First-principles data

compound, symmetry, case, theory, remark, surface formation energy [J/m^2]
cubic Ba4As3 (310), "I-43d, cubic", -, r2SCAN, -, 0.45
hexagonal YAgSn (20-21), "P-62m, hexagonal", -, r2SCAN, -, 1.10
cubic CaAg2In (111), "Fm-3m, cubic", -, r2SCAN, -, 0.76
tetragonal CdZnGe2As4 (110), "I-4, tetragonal", -, r²SCAN+rVV10, -, 0.76
monoclinic CrZr24W7N48 (021), "Cm, monoclinic", spin polarization neglected, r2SCAN, -, 1.01
Sc3InS6, R3, (0001) surface, r2SCAN, -, 0.32
trigonal BaMg2P2 (10-11), "P-3m1, trigonal", -, r2SCAN, -, 0.52
L12 ScPt3, Pm-3m, (221) surface, PBEsol, -, 2.32
orthorhombic Li2B2Se5 (011), "Cmcm, orthorhombic", -, r²SCAN+rVV10, -, 0.21
Sc4NiCuSi6, Fmm2, "(111) surface, no spin", r2SCAN, -, 1.23
monoclinic Sr2VCl6 (10-2), "P2_1/c, monoclinic", -, r2SCAN, -, 0.23
Ca2Ge3O8, C2/m, (110) surface, r2SCAN, -, 0.98
monoclinic Ba3SrRu2O9 (11-2), "C2/c, monoclinic", -, r²SCAN+rVV10, perhaps lowered by a distortion, 1.15
MnNiAl2, P4/mmm, (102) surface, r2SCAN, -, 1.66
orthorhombic LaCo3Si2 (011), "Imma, orthorhombic", spin polarization neglected, r2SCAN, -, 2.04
Lu4GeSe3, I4/mmm, (001) surface, r2SCAN, -, 0.71
triclinic Be8Cd8Sn16AsP31 (01-1), "P1, triclinic", -, r2SCAN, -, 0.80
orthorhombic ZrFeP (101), "Pnma, orthorhombic", spin polarization neglected, PBEsol, -, 2.22
orthorhombic La6Co2Ag (100), "Immm, orthorhombic", spin polarization neglected, r2SCAN, -, 0.76
monoclinic Zr2PtSi2 (20-1), "C2/m, monoclinic", -, r2SCAN, -, 1.88
SnPOF7, Pbca, (110) surface, r²SCAN+rVV10, -, 0.17
CaPb2O3, Pnma, (102) surface, r2SCAN, -, 0.40
rhombohedral K3BaPt8 (01-12), "R3m, rhombohedral", -, r2SCAN, -, 0.94
monoclinic Ga2Ti2O7 (100), "P2/m, monoclinic", -, r2SCAN, -, 1.10